Computed values

| Compound | Space group | Case | Theory | Remark | Result |
|---|---|---|---|---|---|
| the reactant complex of the gas-phase ligand exchange NbF5 + AlH(CH3)2 → NbHF4 + Al(CH3)2F | - | singlet | ωB97X-D3(BJ) | - | length of the Nb–F bond that is cleaved in the reaction 2.09 Å; niobium-fluorine bond order from Mayer analysis for the bond that the reaction breaks 0.37; length of the Al–H bond that is cleaved in the reaction 1.58 Å; aluminum-hydrogen bond order from Mayer analysis for the bond that the reaction breaks 0.96; r(Nb–H) for the bond made in the reaction 3.99 Å; Nb-H MBO (bond formed on reaction) 0.00 |
| bare h-La2O3(0001) | - | surface O atom (bonded to 6 La; 1.9 Å below the adsorbate-free surface's top heavy atom) beside the adsorbed product of the step Hf(NMe2)4 → Hf(NMe2)3* + NMe2*, surface coverage 0.83 nm⁻² | HSE06 ΔSCF on r2SCAN+rVV10 geometries | its lab check passed, but had no case like this; the product may have lower forms; a little less sure, as it converged slowly | binding energy E_b of the oxygen 1s level with respect to the vacuum level of the surface without adsorbates (calibrated to one measured line) 532.90 eV |
| electron-induced cleavage of a free CH2FCN molecule into neutral CH2F, the CN⁺ fragment ion and 2 outgoing electrons | - | parent molecule: fluoroacetonitrile | B2GP-PLYP-D3(BJ)//ωB97X-D3(BJ) | this method's mean absolute error is over its lab check's limit | thermochemical threshold at 0 K 19.08 eV |
| clean Ir(111) | - | reaction BuSH → SBu* + H* (by S-H scission; BuSH = butanethiol), cell footprint 1.02 nm² | r2SCAN+rVV10 | - | S–H separation at the saddle point for the bond that breaks 1.67 Å; lower bound on the magnitude of the imaginary vibrational frequency at the transition state 673 1/cm; ZPE correction to the transition-state energy, relative to the separated reactants -0.15 eV |
| Ti-doped Σ3 (112)[1-10] symmetric tilt grain boundary of fcc Al | - | lowest-energy site, one solute atom per 0.78 nm² | r²SCAN | may depend on the cell's size | d_min(Ti-Al) at the Ti solute 2.73 Å; Bader charge of solute Ti 0.92 e; V_Voronoi of the Ti solute 15.7 Å3 |
| pristine Cu(111) against hydroxylated m-ZrO2(-111) carrying 4.5 μ-OH per nm² | - | initial uptake of Hf(NO3)4 with no inhibitor, under 10 Pa of precursor | transition-state theory on r2SCAN+rVV10 (no better than guessing on published processes) | this method missed its lab check on sticking probabilities; first steps on ideal surfaces, not a film's selectivity; this approach missed its lab check on selectivity; uptake on Cu(111) may be too high; uptake on ZrO2 may be too high | log10 of the Cu(111)/ZrO2 uptake rate ratio at 150 °C 0.0; log10 of the Cu(111)/ZrO2 uptake rate ratio at 250 °C 0.0; log10 of the Cu(111)/ZrO2 uptake rate ratio at 350 °C 0.0 |
| O vacancy that has trapped two H in amorphous In–Ga–Zn oxide of composition In:Ga:Zn = 2:1:2 | - | mean over sites, Fermi level at the conduction band minimum, against ½O2 and ½H2 | DD-PBE0 | a learned potential made the glass; not checked against measurements | defect formation energy, q = +2 3.07 eV; defect formation energy, q = 0 3.87 eV |
| YNiSi3 | Cmmm, no. 65 | structure optimized with r2SCAN, axes chosen so that b > c > a | PBEsol + Boltzmann transport with a constant relaxation time | the same calculation in r2SCAN missed its lab check on Hall coefficients for a constant mean free path; a component's sign depends on the scattering that is assumed; so anisotropic that a polycrystal's value can lie far from the mean | 295 K ordinary Hall coeff. (low field, B along a, − for electrons, + for holes) 0.816 ×10⁻¹⁰ m³/C; low-field Hall coefficient R_0 for H ∥ b at T = 295 K 3.10 ×10⁻¹⁰ m³/C; low-field ordinary Hall coefficient R_H at 295 K for B ∥ c 0.054 ×10⁻¹⁰ m³/C; directionally averaged low-field Hall coefficient R_0 at T = 295 K 1.32 ×10⁻¹⁰ m³/C |
| gallium(III) phosphide (GaP) | F-43m, no. 216 | C_Ga at the ISF on the (111) plane, net charge +1 e | PBEsol on rescaled r2SCAN geometries (VASP) | not checked against measurements; uncertain by about 0.005 eV from the potential step across the fault | dopant segregation energy at the site closest to the fault plane, taken from the side of the polar fault with the lower dopant energy, negative values meaning segregation is favored 0.011 eV; dopant segregation energy at the most favorable site near the fault, taken from the side of the polar fault with the lower dopant energy, negative values meaning segregation is favored -0.028 eV |
| clean Ru(0001) | - | C atom (bonded to 3 H and C; one of 4 alike) of intact adsorbed Hf(NEtMe)4, surface coverage 0.63 nm⁻² | RPBE ΔSCF on r2SCAN+rVV10 geometries | its lab check passed, but had no case like this | C 1s core-level binding energy relative to E_F (calibrated against one experimental peak) 284.70 eV |
| free-standing rock-salt (Fm-3m) ZnO(110) slab with 12 cation layers | - | nothing adsorbed on either face | r2SCAN on r2SCAN+rVV10 geometries | not checked against measurements | surface energy σ (mean of both faces) 1.76 J/m²; ΔE vs. bulk WZ (P63mc) 437.7 meV per cation; energy of the crystal that it was cut from relative to the bulk wurtzite (P63mc) phase 203.3 meV per cation; magnitude of the vacuum-level offset between the two faces 0.00 eV |
| bare NiSi (010) substrate (Pnma axes, b < a, c) | - | Si atom (in SiH2; bonded to 2 H, and to 2 Ni of the surface; one of 2 alike) of reacted Si2H6 (split into H4Si2 (on Ni) and 2 × H (on Si)), surface coverage 0.89 nm⁻² | RPBE ΔSCF on r2SCAN+rVV10 geometries | its lab check passed, but had no case like this; the thin slab distorts; the surface is metastable, as it has a lower form; other products may be lower | Si 2p3/2 core-level binding energy relative to E_F (calibrated against one experimental peak) 99.24 eV; E_B(Si 2p3/2) − E_B(substrate Si 2p3/2) -0.44 eV |
| an isolated pair of neutral Ca and As atoms | - | lowest electronic state found, relative to the separate atoms | scalar-relativistic CCSD(T) | not checked against measurements | E_int at R = 1.1 Å 76.27 eV; E_int at R = 1.2 Å 50.30 eV; E_int at R = 1.3 Å 33.54 eV; E_int at R = 1.4 Å 22.71 eV; E_int at R = 1.5 Å 15.61 eV; E_int at R = 1.6 Å 10.83 eV |
| slab model of the monoclinic ZrO2 (100) surface (P21/c, free-standing, 6 cation layers) | - | H2O adsorbed on both faces, 3 per 28 Å² on each | one-shot HSE06 on r2SCAN+rVV10 orbitals and geometries | this method missed its lab check; some molecules are loosely bound and turn easily; sensitive to the arrangement of H; the k-mesh can miss a band edge | bulk-referenced ionization potential (average of the two surfaces) 7.28 eV |
| a-Si3N4 with an areal density of 4.3 per nm² for NH2 and 4.3 per nm² for NH | - | reaction Ru(dmbd)(CO)3 → RuC9H10O3(NH2)* (in which the surface's Si-N bond parts, with what it took from the surface in brackets; Ru(dmbd)(CO)3 = tricarbonyl(2,3-dimethylbutadiene)ruthenium), cell footprint 1.16 nm², gas pressure set to 10 Pa | transition-state theory on optB88-vdW//r2SCAN+rVV10 | r2SCAN+rVV10 missed its lab check on sticking probabilities; its edge-sharing tetrahedra may be unusually reactive; one patch of a glass that a learned potential made; the product can fall back, so it assumes a further step that takes 1 s; the slab has a lower form; with estimated vibrations | base-10 logarithm of the per-site net rate in s⁻¹ at 150 °C, assuming no competing reactions -14.3; base-10 logarithm of the per-site net rate in s⁻¹ at 250 °C, assuming no competing reactions -12.2; base-10 logarithm of the per-site net rate in s⁻¹ at 350 °C, assuming no competing reactions -11.5; base-10 logarithm of the per-site net rate in s⁻¹ at 450 °C, assuming no competing reactions -12.1 |
| alpha-gallium(III) nitride | - | Co in an interstitial position (Co_i), charge +2, spin 3/2, about C3v symmetry, nucleus: Co with 3 N at 2.04 Å and 6 Ga at 2.32 to 2.58 Å, part of the defect and with the most spin | PBEsol on HSE06 geometries | - | Voronoi spin population of the atom 2.202 electrons |